First-principles data

Within DFT-r2SCAN, AlN (wurtzite), Y content 16.7% of cation sites ((0001) film, +3% epitaxial strain, one Al₄₀Y₈N₄₈ SQS supercell) (remark: not checked against measurements) is found to have an open-circuit LA velocity along c, v_L^D of 8.96 km/s. Within r2SCAN+rVV10, AlN (wurtzite), Dy content 16.7% of cation sites (relaxed lattice parameters and positions (zero stress), one Al₄₀Dy₈N₄₈ SQS, no configurational averaging) is found to have an open-circuit LA velocity along c, v_L^D of 8.40 km/s. AlN (wurtzite), Mg content 8.33% and Si content 8.33% of cation sites (relaxed lattice parameters and positions (zero stress), one Al₄₀Mg₄Si₄N₄₈ SQS, no configurational averaging) was studied in r2SCAN+rVV10, where its open-circuit LA velocity along c, v_L^D equals 10.94 km/s. AlN (wurtzite), Li content 12.5% and P content 12.5% of cation sites (relaxed lattice parameters and positions (zero stress), one Al₃₆Li₆P₆N₄₈ SQS, no configurational averaging) was studied in r2SCAN+rVV10, where its open-circuit LA velocity along c, v_L^D equals 9.65 km/s. Within DFT-PBEsol, ZnO (wurtzite), Ca content 8.33% of cation sites ((0001) film, -2% epitaxial strain, one Zn₄₄Ca₄O₄₈ SQS supercell) (remark: not checked against measurements) is found to have an open-circuit LA velocity along c, v_L^D of 6.56 km/s. wurtzite AlN with B on 25% of the cation sites, with the dopants filling adjacent basal planes in turn (stress-free, Al36B12N48 cell) was studied in DFT-PBEsol, where its open-circuit LA velocity along c, v_L^D equals 11.50 km/s. Within DFT-HSE06, BeO (wurtzite), Zn content 16.7% of cation sites (relaxed lattice parameters and positions (zero stress), one Be₄₀Zn₈O₄₈ SQS, no configurational averaging) (remark: not checked against measurements) is found to have an open-circuit LA velocity along c, v_L^D of 10.42 km/s. Within DFT-PBEsol, GaN (wurtzite), Sr content 4.17% and Hf content 4.17% of cation sites (relaxed lattice parameters and positions (zero stress), one Ga₄₄Sr₂Hf₂N₄₈ SQS, no configurational averaging) (remark: not checked against measurements) is found to have an open-circuit LA velocity along c, v_L^D of 7.24 km/s.